Computed values

r²SCAN+rVV10 run on Ca2La4Sb3O2 in I4/mmm finished: enthalpy of formation = -1.96 eV per atom